{"formula": "monoclinic Cd2MgTeO6", "sg": "P2_1/c, monoclinic", "case": "temperature: 300", "xc": "Boltzmann equation in PET-MAD, on a structure that the potential relaxed and DFT didn't", "coherence fraction κ_C/κ_L at 300 K (MLIP, BTE) [%]": 10, "MLIP-BTE ratio of four-phonon to total scattering for heat-conducting modes at T = 300 K [%]": 9, "cutoff MFP giving half of the total lattice thermal conductivity at 300 K by the BTE with a machine-learned force field [nm]": 35.0}
{"formula": "orthorhombic Co3LuO6", "sg": "Cmcm, orthorhombic", "case": "temperature: 300", "xc": "Boltzmann equation in PET-MAD, on a structure that the potential relaxed and DFT didn't", "coherence fraction κ_C/κ_L at 300 K (MLIP, BTE) [%]": 1, "MLIP-BTE ratio of four-phonon to total scattering for heat-conducting modes at T = 300 K [%]": 3, "cutoff MFP giving half of the total lattice thermal conductivity at 300 K by the BTE with a machine-learned force field [nm]": 36.5}
{"formula": "orthorhombic NiCs2P2", "sg": "Cmcm, orthorhombic", "case": "temperature: 300", "xc": "Boltzmann equation in PET-MAD, on a structure that the potential relaxed and DFT didn't", "coherence fraction κ_C/κ_L at 300 K (MLIP, BTE) [%]": 9, "MLIP-BTE ratio of four-phonon to total scattering for heat-conducting modes at T = 300 K [%]": 12, "cutoff MFP giving half of the total lattice thermal conductivity at 300 K by the BTE with a machine-learned force field [nm]": 8.5}
{"formula": "rhombohedral Cu3K3P2", "sg": "R-3m, rhombohedral", "case": "temperature: 300", "xc": "Boltzmann equation in PET-MAD, on a structure that the potential relaxed and DFT didn't", "coherence fraction κ_C/κ_L at 300 K (MLIP, BTE) [%]": 17, "MLIP-BTE ratio of four-phonon to total scattering for heat-conducting modes at T = 300 K [%]": 27, "cutoff MFP giving half of the total lattice thermal conductivity at 300 K by the BTE with a machine-learned force field [nm]": 9.4}
{"formula": "RbAgHg3O4", "sg": "P-42m", "case": "temperature: 300", "xc": "Boltzmann equation in PET-MAD, on a structure that the potential relaxed and DFT didn't", "coherence fraction κ_C/κ_L at 300 K (MLIP, BTE) [%]": 30, "MLIP-BTE ratio of four-phonon to total scattering for heat-conducting modes at T = 300 K [%]": 19, "cutoff MFP giving half of the total lattice thermal conductivity at 300 K by the BTE with a machine-learned force field [nm]": 9.6}
{"formula": "CaCl2-type CaBr2", "sg": "Pnnm, orthorhombic", "case": "temperature: 300", "xc": "Boltzmann equation in PET-MAD, on a structure that the potential relaxed and DFT didn't", "coherence fraction κ_C/κ_L at 300 K (MLIP, BTE) [%]": 9, "MLIP-BTE ratio of four-phonon to total scattering for heat-conducting modes at T = 300 K [%]": 23, "cutoff MFP giving half of the total lattice thermal conductivity at 300 K by the BTE with a machine-learned force field [nm]": 4.7}
{"formula": "hexagonal CoNaO2", "sg": "P6_3/mmc, hexagonal", "case": "temperature: 300", "xc": "Boltzmann equation in PET-MAD, on a structure that the potential relaxed and DFT didn't", "coherence fraction κ_C/κ_L at 300 K (MLIP, BTE) [%]": 2, "MLIP-BTE ratio of four-phonon to total scattering for heat-conducting modes at T = 300 K [%]": 10, "cutoff MFP giving half of the total lattice thermal conductivity at 300 K by the BTE with a machine-learned force field [nm]": 39.2}
{"formula": "orthorhombic AlGeF7", "sg": "Imma, orthorhombic", "case": "temperature: 300", "xc": "Boltzmann equation in PET-MAD, on a structure that the potential relaxed and DFT didn't", "coherence fraction κ_C/κ_L at 300 K (MLIP, BTE) [%]": 14, "MLIP-BTE ratio of four-phonon to total scattering for heat-conducting modes at T = 300 K [%]": 18, "cutoff MFP giving half of the total lattice thermal conductivity at 300 K by the BTE with a machine-learned force field [nm]": 8.0}
{"formula": "cubic TiHfBa2O6", "sg": "Fm-3m, cubic", "case": "temperature: 300", "xc": "Boltzmann equation in PET-MAD, on a structure that the potential relaxed and DFT didn't", "coherence fraction κ_C/κ_L at 300 K (MLIP, BTE) [%]": 8, "MLIP-BTE ratio of four-phonon to total scattering for heat-conducting modes at T = 300 K [%]": 13, "cutoff MFP giving half of the total lattice thermal conductivity at 300 K by the BTE with a machine-learned force field [nm]": 9.2}
{"formula": "monoclinic U2Cs2O7", "sg": "C2/m, monoclinic", "case": "temperature: 300", "xc": "Boltzmann equation in PET-OMat, on a structure that the potential relaxed and DFT didn't", "coherence fraction κ_C/κ_L at 300 K (MLIP, BTE) [%]": 20, "MLIP-BTE ratio of four-phonon to total scattering for heat-conducting modes at T = 300 K [%]": 17, "cutoff MFP giving half of the total lattice thermal conductivity at 300 K by the BTE with a machine-learned force field [nm]": 2.7}
{"formula": "trigonal ZnBr2", "sg": "P3_121, trigonal", "case": "temperature: 300", "xc": "Boltzmann equation in PET-MAD, on a structure that the potential relaxed and DFT didn't", "coherence fraction κ_C/κ_L at 300 K (MLIP, BTE) [%]": 38, "MLIP-BTE ratio of four-phonon to total scattering for heat-conducting modes at T = 300 K [%]": 39, "cutoff MFP giving half of the total lattice thermal conductivity at 300 K by the BTE with a machine-learned force field [nm]": 2.3}
{"formula": "ScAlCO", "sg": "R-3m", "case": "temperature: 300", "xc": "Boltzmann equation in PET-MAD, on a structure that the potential relaxed and DFT didn't", "coherence fraction κ_C/κ_L at 300 K (MLIP, BTE) [%]": 1, "MLIP-BTE ratio of four-phonon to total scattering for heat-conducting modes at T = 300 K [%]": 6, "cutoff MFP giving half of the total lattice thermal conductivity at 300 K by the BTE with a machine-learned force field [nm]": 39.0}